Calculated properties

## ZrSiO$_4$ (No. 141), V$_{Zr}$ defect, net spin 0 μB at charge -2 and 1 μB at charge -3
r2SCAN meta-GGA results
remark: a lower electronic state was found; one charge is never the lowest (negative U); the carrier changes its orbital on the way; one vibration describes it poorly; from an extrapolated curve; such barriers missed their lab check, and real ones can be far lower
classical hole capture barrier at charge -3 from the configuration coordinate diagram: 0.02 eV

## a-InGaO (In:Ga = 1:5), O atom (bonded to 1 In and 2 Ga; 3.80 Å from the defect) at interstitial H (charge +1; as a hydroxyl; nearest metals Ga at 2.5 Å, Ga at 2.6 Å, In at 2.8 Å, Ga at 2.8 Å and Ga at 2.8 Å)
r2SCAN meta-GGA results
remark: not checked against measurements; a learned potential made the glass; includes a lasting rearrangement of the glass; without the cell's charged background, about 0.2 eV higher per unit of positive charge; with the core hole its sign may differ
initial-state chemical shift of the O 1s binding energy from its mean in the defect-free film: 0.05 eV
O 1s binding energy shift in the initial-state approximation, relative to the same atom without the defect: 0.06 eV

## *Si$_2$H$_6$ → *SiH$_3$SiH$_2$ + *H on Rh(111) predosed with fluorine to 11.9 atoms nm⁻², 1.01 nm² cell
rev-vdW-DF2 results
remark: this method missed its lab check on clean surfaces' barriers; an adsorbed state may be short-lived; it may split as it lands; the saddle has no imaginary mode on a rigid slab; a reactant or product has no intact minimum
activation energy from the adsorbed reactant: 0.13 eV

## interstitial O in amorphous In-Zn oxide (In:Zn = 5:1), at a site where it rests at charge 0 as a peroxide ion, with O bonded to Zn at 2.02 Å, Zn at 2.04 Å, In at 2.26 Å, and O bonded to In at 2.14 Å, In at 2.15 Å
HISS results
remark: a learned potential made the glass; not checked against measurements, and a related check on crystals missed; a single hole may be bound too weakly; one site in one model; includes a lasting rearrangement of the glass
(0/-) level's depth below the conduction band minimum: 1.44 eV
(-/2-) level's depth below the conduction band minimum: 0.88 eV
(0/-) level relative to the valence band maximum: 1.37 eV
(-/2-) level relative to the valence band maximum: 1.93 eV

## t-ZrO$_2$, Ag$_{Zr}$ defect
HSE06 hybrid DFT results
remark: less sure for a partly filled d or f shell; the host's gap may be too narrow
(+/2-) level relative to the valence band maximum: 1.78 eV
(+/2-) level's depth below the conduction band minimum: 3.93 eV

## gaseous WCl5(NHtBu), name: (tert-butylamido)pentachlorotungsten
ωB97X-D3(BJ) results
shortest centre–ligand W–Cl bond distance: 2.270 Å
longest center-to-ligand W–Cl distance: 2.306 Å
r(W-N): 1.916 Å
smallest ∠(Cl–W–Cl): 86 degrees
largest chlorine–tungsten–chlorine bond angle: 174 degrees
minimum Cl-W-N angle: 82 degrees

## ordered In$_{0.25}$Al$_{0.75}$P (No. 215), Si$_{Al}$ defect, an ordered alloy
HSE06 + a hydrogenic model with r2SCAN's band mass results
remark: the host's gap may be too narrow; this method missed its lab check
(+/0) level relative to the valence band maximum: 2.32 eV
(+/0) level's depth below the conduction band minimum: 0.08 eV

## W_Mg-doped MgZnO$_2$ (Pmc2_1, 3.12% of Mg sites, 6.6×10^20 cm^-3), ordered alloy, periodic array of neutral dopants, at the undoped r2SCAN lattice, site symmetry m
r2SCAN meta-GGA results
remark: the same calculation in HSE06 missed its lab check; another form is close in energy, and other methods may prefer it
relative shift in the optical (conductivity) effective mass caused by the spin–orbit interaction (undoped host, rigid-band model, matched electron concentration): 0.0 %

## monoclinic HfO$_2$(001) film with TaC(001) top and bottom electrodes, C vacancy (4.4 Å into the electrode from the electrode's outer plane; nearest its centre are Ta at 2.3 Å, Ta at 2.3 Å and Ta at 2.3 Å) in a stack
PBEsol on r2SCAN geometries results
remark: atoms' shifts narrowly missed their lab check; one small model of the interface; the stack has a lower, rebuilt form
mean defect-induced chemical shift of the tantalum 4f binding energy (initial state, 3 atoms at 2.3 Å from the defect centre): -0.17 eV
mean defect-induced chemical shift of the tantalum 4f binding energy (initial state, 3 atoms at 2.4 Å from the defect centre): -0.19 eV
mean defect-induced chemical shift of the carbon 1s binding energy (initial state, 3 atoms at 3.1 Å from the defect centre): 0.07 eV
mean defect-induced chemical shift of the carbon 1s binding energy (initial state, 8 atoms at 3.2 Å from the defect centre): 0.05 eV

## beta-Ga2O3 (C2/m), Tc on Ga's site, charge +3, spin 1/2, on the Ga site with 4 O at a mean 1.84 Å, about Cs symmetry, nucleus: Ga with 6 O at 1.91 to 2.20 Å, 3.49 Å from the atom with the most spin, mean of 2 alike
PBEsol on HSE06 geometries results
remark: the isotropic part lacks core polarization
⁶⁹Ga isotropic hyperfine coupling: 3.19 MHz
Ga-69 dipolar hyperfine constant A$_{dip}$ (A∥ = A$_{iso}$ + 2A_dip): 0.47 MHz

## 4H-SiC (P63mc), Ti on Si's site next to interstitial H, 4H polytype, charge 0, spin 1/2, on the quasi-cubic site of Si, about Cs symmetry, nucleus: C with 3 Si at 1.83 to 1.85 Å and 1 Ti at 1.98 Å, 1.98 Å from the atom with the most spin, mean of 2 alike
HSE06 hybrid DFT results
remark: this charge is never the stable one
smallest-magnitude principal value of the ¹³C hyperfine tensor: -7.50 MHz
principal ¹³C hyperfine coupling constant of intermediate magnitude: -8.42 MHz
¹³C hyperfine tensor eigenvalue with the largest absolute value: -10.1 MHz
core contribution to A$_{iso}$(¹³C): 1.77 MHz

## amorphous In-Ga-Zn oxide (In:Ga:Zn = 3:1:2), In atom (with a share of the trapped electrons; neighbours O at 2.15, 2.16, 2.22 and 2.22 Å; nearest metal In at 2.73 Å; 2.15 Å from the defect) at an O vacancy holding one H (charge -1; as H on metal; the missing O was bonded to 3 In and 1 Ga; nearest metals In at 2.0 Å, Ga at 2.1 Å, In at 2.2 Å, In at 2.2 Å and Zn at 3.3 Å)
r2SCAN meta-GGA results
remark: a learned potential made the glass; it may ionize in a larger cell; metals trap two of the electrons, and in HSE06 such forms are almost never as stable as charge +1
sphere-projected s population difference for the same atom (defective minus defect-free): 0.12